r²SCAN+rVV10 gives CNS₂F₅ (P1̄) a shear elastic modulus of 6 GPa and a Young's modulus of elasticity of 16 GPa.
r2SCAN meta-GGA predicts that HgZn2Si3As6 (Fdd2) has a shear elastic modulus of 44 GPa and a Young's modulus of elasticity of 110 GPa.
r²SCAN+rVV10 predicts that GeNb2Mo2S8 (Cmce) has a shear elastic modulus of 48 GPa and a Young's modulus of elasticity of 117 GPa.
r²SCAN+rVV10 gives V2O5·3H2O (C2) a shear elastic modulus of 14 GPa and a Young's modulus of elasticity of 37 GPa.